| Compound | Space group | Method | Result |
|---|---|---|---|
| rhombohedral Rb3Ce3USe8 | R-3m | r2SCAN+rVV10 | other spins edge below the valence band top 1.62 eV; other spins edge above the conduction band bottom 0.91 eV |
| monoclinic PuS3 | P21/m | r2SCAN+rVV10 | other spins edge below the valence band top 0.66 eV; other spins edge above the conduction band bottom 1.23 eV |
| monoclinic Rb2AmO3 | C2/m | r²SCAN | other spins edge below the valence band top 1.53 eV; other spins edge above the conduction band bottom 2.08 eV |
| tetragonal LaCu2PuO2Se2 | P4mm | r²SCAN | other spins edge below the valence band top 0.73 eV; other spins edge above the conduction band bottom 0.86 eV |
| triclinic CsCr4VSe8 | P-1 | r²SCAN | other spins edge below the valence band top 0.37 eV; other spins edge above the conduction band bottom 0.62 eV |
| rhombohedral Ca4Pu3ZrN8 | R-3m | r²SCAN | other spins edge below the valence band top 1.25 eV; other spins edge above the conduction band bottom 0.29 eV |
| xenotime-type EuAsO4 | - | r²SCAN | other spins edge below the valence band top 0.32 eV; other spins edge above the conduction band bottom 3.77 eV |
| monoclinic K2CeScS4 | P2/m | r2SCAN+rVV10 | other spins edge below the valence band top 1.99 eV; other spins edge above the conduction band bottom 0.06 eV |
| triclinic BiCu2F6 | P-1 | r2SCAN+U | other spins edge below the valence band top 0.30 eV; other spins edge above the conduction band bottom 2.18 eV |
| orthorhombic BiMnO3 | Pnma | r2SCAN+U | other spins edge below the valence band top 0.59 eV |
| monoclinic Cs2Li2US4 | C2/m | r2SCAN+rVV10 | other spins edge below the valence band top 1.36 eV |
| NaLi3U2S6 | C2/m | r²SCAN | other spins edge below the valence band top 1.38 eV; other spins edge above the conduction band bottom 0.96 eV |
| monoclinic PdPt2F9 | C2 | r²SCAN | other spins edge below the valence band top 0.68 eV; other spins edge above the conduction band bottom 0.14 eV |
| tetragonal CeYCu2O2Se2 | P4mm | r²SCAN | other spins edge below the valence band top 1.02 eV; other spins edge above the conduction band bottom 0.37 eV |